We ran HSE06 on r2SCAN geometries on an O atom (bonded to 1 In, 1 Ga and 1 Zn; 2.54 Å from the defect) at interstitial H (charge -1; as H on metal; nearest metals Zn at 1.6 Å, In at 2.2 Å, Zn at 2.6 Å, Ga at 2.7 Å and Ga at 3.1 Å) in a-In–Ga–Zn–O with cation ratio In:Ga:Zn = 1:3:6 (remark: such values missed their lab check; a learned potential made the glass; usually not the lowest form at this charge; includes a lasting rearrangement of the glass) and found that its nuclear quadrupole coupling constant C_Q of ¹⁷O is 5.79 MHz.

When an O atom (bonded to 1 In and 2 Ga; 2.87 Å from the defect) at interstitial H (charge -1; as H on metal; nearest metals Ga at 1.5 Å, In at 2.7 Å, Ga at 2.8 Å, Ga at 3.5 Å and Ga at 3.6 Å) in a-In-Ga-O (cation ratio In:Ga = 1:2) is calculated with r²SCAN (remark: such values missed their lab check; a learned potential made the glass; usually not the lowest form at this charge; includes a lasting rearrangement of the glass), the nuclear quadrupole coupling constant C_Q of ¹⁷O is 4.58 MHz and the η_Q is 0.26.

When an O atom (bonded to 1 In, 1 Ga and 2 Zn; 2.70 Å from the defect) at an O vacancy holding one H (charge -1; as H on metal; the missing O was bonded to 3 In and 1 Zn; nearest metals Zn at 2.1 Å, In at 2.3 Å, In at 2.5 Å, In at 2.5 Å and In at 2.8 Å) in a-InGaZnO4 (low density, 5.53 g/cc) is calculated with r²SCAN (remark: such values missed their lab check; a learned potential made the glass; it may ionize in a larger cell; metals trap two of the electrons, and in HSE06 such forms are almost never as stable as charge +1), the nuclear quadrupole coupling constant C_Q of ¹⁷O is 2.21 MHz and the η_Q is 0.33.

We ran r²SCAN on an O atom (bonded to 1 In and 2 Ga; 3.65 Å from the defect) at an O vacancy holding one H (charge -1; as H on metal; the missing O was bonded to 3 Ga; nearest metals Ga at 2.0 Å, Ga at 2.2 Å, Ga at 2.2 Å, Ga at 3.4 Å and In at 3.5 Å) in amorphous In-Ga oxide (In:Ga = 1:5) (remark: such values missed their lab check; a learned potential made the glass; it may ionize in a larger cell; metals trap two of the electrons, and in HSE06 such forms are almost never as stable as charge +1) and found that its nuclear quadrupole coupling constant C_Q of ¹⁷O is 5.58 MHz and its η_Q is 0.13.

We ran r²SCAN on an O atom (bonded to 2 In and 2 Ga; 2.61 Å from the defect) at an O vacancy (charge 0; the missing O was bonded to 2 In and 1 Ga; nearest metals In at 1.7 Å, Ga at 1.9 Å, In at 2.4 Å, In at 3.4 Å and In at 3.4 Å) in a-In-Ga-O (cation ratio In:Ga = 2:1) (remark: such values missed their lab check; a learned potential made the glass; it may ionize in a larger cell) and found that its nuclear quadrupole coupling constant C_Q of ¹⁷O is 2.11 MHz and its η_Q is 0.41.

We ran HSE06 on r2SCAN geometries on an O atom (bonded to 1 In, 1 Ga and 1 Zn; 4.00 Å from the defect) at interstitial H (charge +1; as a hydroxyl; nearest metals Ga at 2.4 Å, Ga at 2.6 Å, In at 2.7 Å, Ga at 2.8 Å and Ga at 3.0 Å) in a-In–Ga–Zn–O with cation ratio In:Ga:Zn = 2:3:1 (remark: such values missed their lab check; a learned potential made the glass) and found that its nuclear quadrupole coupling constant C_Q of ¹⁷O is 4.52 MHz.

When an O atom (bonded to 2 In and 2 Zn; 2.97 Å from the defect) at interstitial H (charge +1; as a hydroxyl; nearest metals Zn at 2.4 Å, Zn at 2.5 Å, Zn at 2.5 Å, In at 2.6 Å and Zn at 2.6 Å) in a-In-Zn-O (cation ratio In:Zn = 1:2) is calculated with LAK on r2SCAN geometries (remark: such values missed their lab check; a learned potential made the glass), the nuclear quadrupole coupling constant C_Q of ¹⁷O is 2.13 MHz.

When an O atom (bonded to 4 Zn; 2.98 Å from the defect) (the lower in coupling of 2 such) at interstitial H (charge -1; as a hydroxyl; nearest metals Zn at 2.3 Å, Zn at 2.5 Å, Zn at 2.5 Å, Zn at 2.5 Å and In at 2.8 Å) in a-In-Zn-O (cation ratio In:Zn = 1:5) is calculated with HSE06 on r2SCAN geometries (remark: such values missed their lab check; a learned potential made the glass; it may ionize in a larger cell; metals trap two of the electrons, and in HSE06 such forms are almost never as stable as charge +1; includes a lasting rearrangement of the glass), the nuclear quadrupole coupling constant C_Q of ¹⁷O is -2.90 MHz.

We ran HSE06 on r2SCAN geometries on an O atom (bonded to 3 In and 1 Zn; to 2 In and 1 Zn without the defect; 3.07 Å from the defect) at an O vacancy (charge 0; the missing O was bonded to 3 In; nearest metals In at 1.9 Å, In at 2.0 Å, In at 2.5 Å, Zn at 3.0 Å and Zn at 3.1 Å) in a-In-Zn-O (cation ratio In:Zn = 2:1) (remark: such values missed their lab check; a learned potential made the glass) and found that its nuclear quadrupole coupling constant C_Q of ¹⁷O is 3.25 MHz.

We ran LAK on r2SCAN geometries on an O atom (bonded to 3 Ga; 2.36 Å from the defect) at an O vacancy holding two H (charge +2; as one H on metal and a hydroxyl; the missing O was bonded to 3 Ga and 1 Zn; nearest metals Ga at 1.8 Å, Ga at 2.0 Å, Ga at 2.4 Å, Zn at 2.7 Å and Ga at 3.5 Å) in a-In–Ga–Zn–O with cation ratio In:Ga:Zn = 1:4:1 (remark: such values missed their lab check; a learned potential made the glass) and found that its nuclear quadrupole coupling constant C_Q of ¹⁷O is 5.87 MHz.

When an O atom (bonded to 2 Ga at 1.79 Å) in a-Ga-Zn-O (cation ratio Ga:Zn = 2:1) (pristine structure from quench run 7) is calculated with r2SCAN with semicore states (remark: such values missed their lab check; a learned potential made the glass), the nuclear quadrupole coupling constant C_Q of ¹⁷O is -5.17 MHz.

We ran HSE06 on r2SCAN geometries on an O atom (bonded to 2 Ga and 2 Zn; to 2 Ga and 1 Zn without the defect; 3.79 Å from the defect) at an O vacancy (charge +2; the missing O was bonded to 2 Ga and 1 Zn; nearest metals Zn at 2.8 Å, Ga at 2.9 Å, Ga at 3.0 Å, Zn at 3.0 Å and Ga at 3.3 Å) in amorphous Ga-Zn oxide (Ga:Zn = 1:2) (remark: such values missed their lab check; a learned potential made the glass; includes a lasting rearrangement of the glass) and found that its nuclear quadrupole coupling constant C_Q of ¹⁷O is 3.39 MHz.

We ran r²SCAN on an O atom (bonded to 2 In and 2 Ga; 3.70 Å from the defect) at an O vacancy holding one H (charge -1; as H on metal; the missing O was bonded to 4 In; nearest metals In at 1.7 Å, In at 2.3 Å, In at 2.4 Å, In at 2.7 Å and In at 3.2 Å) in a-In-Ga-O (cation ratio In:Ga = 3:1) (remark: such values missed their lab check; a learned potential made the glass; it may ionize in a larger cell; metals trap two of the electrons, and in HSE06 such forms are almost never as stable as charge +1) and found that its nuclear quadrupole coupling constant C_Q of ¹⁷O is -2.54 MHz and its η_Q is 0.17.

We ran r2SCAN with semicore states on an O atom (bonded to 1 In, 1 Ga and 2 Zn at 1.85 to 2.33 Å) in a-In–Ga–Zn–O with cation ratio In:Ga:Zn = 2:1:3 (pristine structure from quench run 4) (remark: such values missed their lab check; a learned potential made the glass) and found that its nuclear quadrupole coupling constant C_Q of ¹⁷O is 2.23 MHz.

When an O atom (bonded to 4 In; 2.97 Å from the defect) at an O vacancy holding one H (charge +1; as H on metal; the missing O was bonded to 3 In and 1 Zn; nearest metals In at 1.8 Å, In at 2.0 Å, Zn at 2.2 Å, In at 2.4 Å and In at 3.4 Å) in a-In-Zn-O (cation ratio In:Zn = 5:1) is calculated with HSE06 on r2SCAN geometries (remark: such values missed their lab check; a learned potential made the glass; includes a lasting rearrangement of the glass), the nuclear quadrupole coupling constant C_Q of ¹⁷O is -2.94 MHz.

When an O atom (bonded to 1 In, 1 Ga and 1 Zn; 3.82 Å from the defect) at interstitial H (charge +1; as a hydroxyl; nearest metals In at 2.4 Å, In at 2.6 Å, Ga at 3.0 Å, In at 3.1 Å and In at 3.3 Å) in a-In–Ga–Zn–O with cation ratio In:Ga:Zn = 3:2:1 is calculated with HSE06 on r2SCAN geometries (remark: such values missed their lab check; a learned potential made the glass), the nuclear quadrupole coupling constant C_Q of ¹⁷O is 3.88 MHz.

When an O atom (bonded to 2 Ga and 1 Zn at 1.83 to 1.95 Å) in amorphous Ga-Zn oxide (Ga:Zn = 1:1) (defect-free, quenched sample 8) is calculated with LAK on r2SCAN geometries (remark: such values missed their lab check; a learned potential made the glass), the nuclear quadrupole coupling constant C_Q of ¹⁷O is 5.28 MHz.

We ran LAK on r2SCAN geometries on an O atom (bonded to 3 Ga at 1.86 to 1.89 Å) in a-Ga-Zn-O (cation ratio Ga:Zn = 5:1) (pristine structure from quench run 3) (remark: such values missed their lab check; a learned potential made the glass) and found that its nuclear quadrupole coupling constant C_Q of ¹⁷O is 5.50 MHz.

We ran r²SCAN on an O atom (bonded to 4 In; 3.00 Å from the defect) at an O vacancy (charge +2; the missing O was bonded to 3 In; nearest metals In at 2.1 Å, In at 2.2 Å, In at 2.4 Å, In at 2.8 Å and In at 3.3 Å) in am-In2O3 (remark: such values missed their lab check; a learned potential made the glass; the sign means little, as η is near 1) and found that its nuclear quadrupole coupling constant C_Q of ¹⁷O is 2.64 MHz and its η_Q is 0.93.

When an O atom (bonded to 3 Ga; 3.63 Å from the defect) (the higher in coupling of 2 such) at an O vacancy (charge +2; the missing O was bonded to 3 Ga; nearest metals Ga at 1.7 Å, Ga at 2.1 Å, Ga at 2.8 Å, Ga at 3.1 Å and Ga at 3.6 Å) in am-Ga2O3 is calculated with HSE06 on r2SCAN geometries (remark: such values missed their lab check; a learned potential made the glass; includes a lasting rearrangement of the glass), the nuclear quadrupole coupling constant C_Q of ¹⁷O is 6.58 MHz.